## Al2S3 (C2/m)
r²SCAN results
energy relative to the I41md structure: 9.60 meV/atom